Computed values

compound; space group; theory; mean interatomic distance between germanium and its 5 nearest neighbouring atoms [Å]
ordered Co2Hf0.5Zr0.5SiGe; Amm2, orthorhombic; PBEsol; 2.307
SnGeSi2O8; P1; PBEsol; 2.026
ordered Co2Hf0.5Zr0.5Si1.5Ge0.5; Amm2, orthorhombic; PBEsol; 2.302